Simulation summary

H-terminated Si(111) (one H per surface Si atom), etch step (*Si)SiHF2 + HCl(g) → *SiH + SiHClF2(g) (HCl breaking the last Si-Si back bond), 1.15 nm² surface cell; r2SCAN+rVV10; difference in outward supercell dipole between the transition state and the starting surface (TS minus surface): -0.15 e Å; Hirshfeld charge on the reacting Cl atom at the transition state: -0.14 e; Hirshfeld charge on the reacting H atom at the transition state: -0.01 e; shift in the out-of-plane dipole per cell relative to the pre-step surface (positive toward vacuum, after reaction and loss of any volatile product): 0.16 e Å
(101) surface of α-cristobalite SiO2 with a single-silanol density of 4.9 nm⁻², etch step (*O)2SiF2 + PF5(g) → (*O)SiF3 + *OPF4 (PF5 breaking the Si-O back bond; once the site has reacted with 1 HF), 1.63 nm² surface cell; r2SCAN+rVV10; change in outward dipole moment per cell from the initial surface to the adsorbed products: -0.08 e Å
Ge(100)-2×1 with the dangling bond of every dimer atom saturated by one H, etch step (*Ge)2(*GeH)GeH + H2O(g) + H2O(g) → (*Ge)2GeH(OH) + *GeH2 + H2O(g) (H2O breaking the Ge-Ge dimer bond, with a second H2O as the proton's relay), 1.28 nm² surface cell; r2SCAN+rVV10; shift in the out-of-plane dipole per cell relative to the pre-step surface (positive toward vacuum, after reaction and loss of any volatile product): 0.08 e Å